According to r2SCAN+D3(BJ)+SOC, the YSc2N (11-20) surface (space group No. 166) (t_film = 8.1 Å) (remark: doubtful: it includes the strain energy of another functional's geometry) has a γ_surf of 1.49 J/m².
At the HSE06 hybrid DFT level, a Ge_Ti center in 1T-TiSe2 (space group No. 164) (1 of 9 replaced) shows a mean density of states in a window of roughly ±0.4 eV centred on E_F of 0.133 states/eV per atom.
According to HSE06 hybrid DFT, the (110) surface of HfZr4Zn (space group P4/mmm) (8.9 Å film) has a mean density of states in a window of roughly ±0.2 eV centred on E_F of 1.298 states/eV per atom.
At the PET-OMAD-S (machine-learned potential) level, Au3In5Sb (space group No. 44) shows a mean atomic volume of 23.7 Å³ per atom.
At the PET-OMat-S (machine-learned potential) level, Rh2Ni2AsP (space group P4mm) shows a VRH shear modulus G of 73.90 GPa, a Hill-averaged Young's modulus of 198.2 GPa, an elastic modulus C11 of 270.6 GPa, an elastic modulus C12 of 165.2 GPa, an elastic modulus C13 of 157.8 GPa and an elastic modulus C33 of 383.6 GPa.
At the r2SCAN meta-GGA level, Sr3Si2As4 (space group No. 15) shows a formation energy per atom of -1.01 eV/atom.
At the HSE06 hybrid DFT level, a neutral Al vacancy in InGa2AlAs4 (space group I-42m) (32-atom cell) shows a computed largest gap near E_F of 0.778 eV and a computed gap between the highest occupied and lowest unoccupied levels of 0.000 eV.
According to vdW-DF3-opt1, the LaYRuCu (1 1 0) surface (space group No. 216) (t_film = 7.3 Å) (remark: doubtful: it includes the strain energy of another functional's geometry) has a γ_surf of 1.22 J/m².
At the rVV10 level, a F_O center (3-fold site) in LiH3O2 (space group No. 12) (1 of 16 replaced) shows a computed largest gap near E_F of 3.817 eV and a computed gap between the highest occupied and lowest unoccupied levels of 0.000 eV.
According to HSE06 hybrid DFT, an In_Hg center in BeHgS2 (space group No. 115) (1 of 8 replaced) (remark: doubtful: it includes the strain energy of another functional's geometry) has a substitution energy of 0.65 eV.
At the r2SCAN meta-GGA level, Cd substituting for Cu in LaCuO3 (space group R-3c) (25% Cd) shows a mean density of states in a window of roughly ±0.4 eV centred on E_F of 0.261 states/eV per atom.
According to r2SCAN meta-GGA, the (100) surface of Nb2TiVO8 (space group Cmmm) (9.9 Å film) has a WF of 4.74 eV.